Calculated properties

AlB$_6$N$_4$As$_3$ (Cm), in the AlB$_6$N$_4$P$_3$ lattice / AM05 / density of states within about 0.4 eV of the Fermi level: 0.088 states/eV per atom
Au$_4$Al$_5$Zn$_3$ (P$\bar{4}$2m) / PET-OMat-S (machine-learned potential) / shear modulus (Hill average): 7.96 GPa / Young's modulus (Hill average): 23.18 GPa / elastic constant C11: 94.13 GPa / elastic constant C12: 84.60 GPa / elastic constant C13: 80.92 GPa / elastic constant C33: 97.83 GPa